DFT results

bare (0001) surface of α-Al₂O₃, surface Al atom (bonded to 5 O; 0.7 Å below the adsorbate-free surface's top heavy atom) beside intact adsorbed MgCp2, coverage 0.73 per nm² by r²SCAN on r²SCAN+rVV10 geometries (remark: partly dissociated, with a bond stretched by over 18%) => Bader charge on Al in the ground state 2.48 e, Bader atomic charge q(Al) in the core-hole final state, hole charge counted 2.91 e